{"compound": "Au1 Cl2 Li1", "space_group": "No. 38", "method": "SevenNet-l3i5 (machine-learned potential)", "remark": "doubtful: it relaxed to a cell whose proportions differ from the given one's by over 8%", "lowest ω_opt(Γ) (< 0 if imaginary) [cm⁻¹]": -51.78}
{"compound": "In5 N6 Sc1", "space_group": "No. 157", "method": "r2SCAN+D3(BJ)-ATM", "lowest ω_opt(Γ) (< 0 if imaginary) [cm⁻¹]": 92.85}
{"compound": "Ge1 Li2 O3", "space_group": "No. 36", "system": "+1% biaxial strain in (010), no Poisson relaxation", "method": "DFT (r2SCAN)", "lowest ω_opt(Γ) (< 0 if imaginary) [cm⁻¹]": 154.9}
{"compound": "Ag3 In1", "space_group": "No. 164", "system": "+2.4% biaxial strain parallel to (0001)", "method": "DFT-PBEsol", "lowest ω_opt(Γ) (< 0 if imaginary) [cm⁻¹]": 51.97}
{"compound": "Ga3 In1 S1 Se3", "space_group": "No. 156", "method": "PBE+D3(BJ)", "lowest ω_opt(Γ) (< 0 if imaginary) [cm⁻¹]": 18.95}
{"compound": "Pt1 S4 Zr1", "space_group": "No. 10", "system": "+1.6% biaxial strain in (100), no Poisson relaxation", "method": "PBE+D3(BJ)", "lowest ω_opt(Γ) (< 0 if imaginary) [cm⁻¹]": -117.5}
{"compound": "Bi1 I1 Te1", "space_group": "No. 186", "method": "rVV10", "lowest ω_opt(Γ) (< 0 if imaginary) [cm⁻¹]": 19.33}
{"compound": "Ga2AlC2", "space_group": "I4/mmm", "method": "DFT-PBEsol", "lowest ω_opt(Γ) (< 0 if imaginary) [cm⁻¹]": -64.49}
{"compound": "Cs1 Cu1 H2 O2", "space_group": "No. 5", "method": "DFT-PBEsol", "lowest ω_opt(Γ) (< 0 if imaginary) [cm⁻¹]": -124.7}
{"compound": "Hf1 O1 S1 Ti1", "space_group": "No. 156", "method": "SevenNet-0 (machine-learned potential)", "lowest ω_opt(Γ) (< 0 if imaginary) [cm⁻¹]": 116.5}
{"compound": "Ge1 In2 O7 Si1", "space_group": "No. 8", "method": "MACE-MPA-0 (machine-learned potential)", "lowest ω_opt(Γ) (< 0 if imaginary) [cm⁻¹]": 96.10}
{"compound": "CsLiO", "space_group": "Cmcm", "method": "PBE+U+D3", "lowest ω_opt(Γ) (< 0 if imaginary) [cm⁻¹]": 55.17}
{"compound": "wurtzite InSb", "space_group": "P63mc", "system": "+1.5% shear strain between [0001] and [11-20]", "method": "PET-OMat-S (machine-learned potential)", "lowest ω_opt(Γ) (< 0 if imaginary) [cm⁻¹]": 30.09}
{"compound": "cubic LuH₂", "system": "-1% biaxial strain parallel to (001)", "method": "DFT (r2SCAN)", "remark": "doubtful", "lowest ω_opt(Γ) (< 0 if imaginary) [cm⁻¹]": 965.3}
{"compound": "I2 Sb1", "system": "atomically thin sheet", "method": "MACE-MPA-0 (machine-learned potential)", "lowest ω_opt(Γ) (< 0 if imaginary) [cm⁻¹]": -59.95}
{"compound": "orthorhombic ZnSiN₂", "space_group": "No. 33", "method": "DFT-PBE", "lowest ω_opt(Γ) (< 0 if imaginary) [cm⁻¹]": 138.2, "direction-averaged optical dielectric constant": 5.188, "polarization-averaged long-wavelength refractive index": 2.278, "experiment": "ZnSiN2 (Pna21): refractive index 2.205 (film, at 676.4 nm, along c, TE max guided mode, assumed to be n_z)"}